Computed values

compound, system, theory, remark, isotropic part of the ¹⁷O hyperfine tensor [MHz], ¹⁷O anisotropic hfi parameter (A∥ − a)/2 [MHz], ¹⁷O quadrupole coupling constant [MHz], atomic spin population (Voronoi partitioning) [electrons]
low quartz (silicon dioxide), "fluorine on the oxygen site adjacent to an interstitial hydrogen atom, charge -1, spin 1/2, about C1 symmetry, nucleus: O with 2 Si at 1.61 to 1.65 Å, 1.65 Å from the atom with the most spin", DD-PBE0 on HSE06 geometries, this charge is never the stable one, -14.2, -2.39, -5.97, 0.014